Simulation summary

## α-cristobalite SiO2(101) with 4.9 single silanols per nm², reaction O-H* + SiMe2(NMe2)2 → O-SiMe2(NMe2)* + HNMe2 (first ligand exchange), 1.63 nm² cell
r2SCAN+rVV10 results
remark: not checked against measurements; includes a rearrangement after desorption; the by-product is still bonded
ΔE_des of the gaseous product: -0.48 eV

## amorphous InGaZnO4 with 6.9 OH groups per square nanometer, reaction O-GaEt2* + H2O → O-GaEt(OH)* + C2H6 (co-reactant's ligand exchange; following O-H* + GaEt3 → O-GaEt2* + C2H6; the grafted Ga is bonded to two O of the surface), 1.16 nm² surface cell
transition-state theory on HSE06-D3(BJ)//r2SCAN+rVV10 results
remark: r2SCAN+rVV10 missed its lab check on barriers; a lower path may exist; one patch of a glass that a learned potential made
common logarithm of the barrier-crossing frequency per free site, in s⁻¹, from the gas at 1 Torr and 100 °C: -5.5
common logarithm of the barrier-crossing frequency per free site, in s⁻¹, from the gas at 1 Torr and 200 °C: -4.0
common logarithm of the barrier-crossing frequency per free site, in s⁻¹, from the gas at 1 Torr and 300 °C: -3.0
common logarithm of the barrier-crossing frequency per free site, in s⁻¹, from the gas at 1 Torr and 400 °C: -2.3